First-principles data

Ga$_{4}$Se$_{3}$S (space group P3m1, no. 156), neutral interstitial H atom, 32-atom cell, chemical potentials of the pure elements by PBE+D3 (remark: doubtful: it includes the strain energy of another functional's geometry) → defect formation enthalpy ΔH$_{f}$ 1.47 eV
SrCu$_{2}$Sb$_{2}$ (space group P4/nmm, no. 129), (100) surface, film thickness 4.5 Å by r2SCAN (remark: doubtful: it includes the strain energy of another functional's geometry) → surface energy γ 0.58 J m-2
MgZnO$_{2}$ (space group P3m1, no. 156), (11$\bar{2}$0) surface, film thickness 4.9 Å by r2SCAN → surface energy γ 1.39 J m-2
C14 YOs2 (space group P63/mmc) by vdW-DF → average DOS within approximately ±0.4 eV of the Fermi level 0.925 states/eV per atom